Simulation summary

InGaAl2Sb4 (Pmm2) by DFT (PBEsol) => orientationally averaged effective hole mass (harmonic average) 0.091 m_0, G_Hill 27.21 GPa, VRH Young's modulus 69.18 GPa, ν_VRH 0.271, empirical Vickers hardness estimate 4.108 GPa
tetragonal In₃AgSb₂Te₂ (#115) by optB88-vdW => elastic stiffness coefficient c44 17.13 GPa, ν_VRH 0.334, polycrystalline longitudinal elastic wave velocity v_l 3.159 km s⁻¹, isotropic aggregate V_S 1.579 km s⁻¹, Debye temperature derived from elastic moduli 159.1 K
tetragonal Li₅PSe (#123) by MS0 => volume per atom 14.5 Å^3/atom
orthorhombic Ga₂MgPdLa (#22) by r2SCAN meta-GGA => calculated band gap 0.00 eV
monoclinic CdCu₂SiSeTe₃ (#8) by HSE06 hybrid DFT => unit-cell parameter a 8.548 Å, unit-cell edge length b 8.605 Å, cell parameter along the c axis 7.183 Å, density 5.646 g/cm³, average nearest-neighbour interatomic distance 2.482 Å, cell angle beta (conventional cell) 125.7 °
cubic Cs₃TeO₄F (#215), (111) biaxial strain, ε = +3% by SevenNet-l3i5+D3(BJ) (machine-learned potential) => volume per atom 27.5 Å^3/atom
cubic W (#223), uniaxial [110] strain of +1%, laterally clamped by GFN1-xTB (tight binding) => lowest zone-center optical phonon frequency (negative if imaginary) 39.91 cm-1
CdB2SiO6 (R-3), on the lattice of CdB2GeO6 by r2SCAN meta-GGA => average nearest-neighbour interatomic distance 1.531 Å, mean distance d_avg of the 6 nearest atoms from the Si site 1.814 Å
orthorhombic TiZr₂GeO₈ (#47) by SOGGA11-X => calculated band gap 4.99 eV
cubic WGe (#198) by r2SCAN meta-GGA => calculated band gap 0.00 eV
monoclinic Ag₃As₁₁ (#8), (001) biaxial strain, ε = -1% by HSE06 hybrid DFT => calculated band gap 0.84 eV
rock-salt SnTe (#225), uniaxial [110] strain of +3%, laterally clamped by r2SCAN meta-GGA => calculated band gap 0.00 eV [measured: unstrained SnTe (NaCl type, Fm-3m): band gap = 0.18 eV (at L)]
2H-CuYO₂ by CAM-B3LYP => calculated band gap 7.22 eV [measured: CuYO2 (phase not stated): optical gap = 3.5 eV]
trigonal PtTe₂ (#164), ε_[112̄0] = +0.5%, uniaxial by r2SCAN-L => density of states within about 0.2 eV of the Fermi energy 0.398 states/eV per atom, Fermi-surface average of v_F 4.758 10⁵ m/s, strain energy per atom 0.195 meV per atom, uniaxial tensile stress (negative in compression) 0.461 GPa
rhombohedral HfBi₂SrO₆ (#146), pressure: 6 GPa by SevenNet-l3i5 (machine-learned potential) => volume per atom 15.1 Å^3/atom
tetragonal VTiGe (#139) by vdW-DF-C09 => calculated band gap 0.00 eV